formula, space group, case, theory, remark, E_vac − EF [eV]
ScAgGa, -, "(100) film, about 9 Å thick ({11-20} on the underlying hexagonal axes), with Mg for the outermost Ag", DFT-HSE06, -, 4.12
cubic intermetallic Cu3Sn, Pm-3m, "(111) face, d_slab = 4.4 Å", DFT-r2SCAN, -, 4.53
rhombohedral intermetallic Co5Pd3, R3m, "(11-20) face, d_slab = 6.5 Å", r2SCAN+rVV10, -, 4.55
hexagonal intermetallic Nb2V3Fe, P6_3/mmc, "(10-10) face, d_slab = 12.9 Å", DFT-r2SCAN, -, 4.24
cubic intermetallic HfZrRuRh, F-43m, "(110) face, d_slab = 9.1 Å", HISS+SOC, -, 4.34
intermetallic MgNbCo2, -, "thin film exposing the (110) face, roughly 9 Å in thickness, outermost Co sites occupied by Ir", optB86b-vdW, -, 4.36
tetragonal intermetallic HfZrAuAg, P4mm, "(110) face, d_slab = 12.2 Å", SCAN+rVV10, -, 4.43
monoclinic intermetallic TiIrAu, C2/m, "(100) face, d_slab = 17.4 Å", DFT-HSE06, -, 4.69
orthorhombic intermetallic La3Bi7, Cmmm, "(100) face, d_slab = 9.7 Å", r2SCAN+SOC, -, 3.93
rhombohedral zirconium niobium telluride Zr3NbTe8, R-3m, "two-dimensional crystal, layer count 1", DFT-r2SCAN, doubtful, 4.85
trigonal intermetallic ZrNi3Zn2, P-3m1, "(10-10) face, d_slab = 7.2 Å", DFT-HSE06, -, 3.45
orthorhombic intermetallic Sr2Au2Al, Fdd2, "(100) face, d_slab = 8.1 Å", DFT-HSE06, -, 2.90
orthorhombic intermetallic V3WRu2, Cmmm, "(010) face, d_slab = 6.4 Å", DFT (LDA), -, 5.05
intermetallic Ni2AuCu8, -, "thin film exposing the (001) face, thickness ≈ 11 Å, indices referred to the ordered cell", HSE03, -, 4.30
half-Heusler AsHfRh, -, "(110) face, d_slab = 6.4 Å", DFT-r2SCAN, doubtful, 4.01
HfVGe, P4/nmm, "(001) surface, 14.4 Å film", DFT-PBEsol, -, 3.08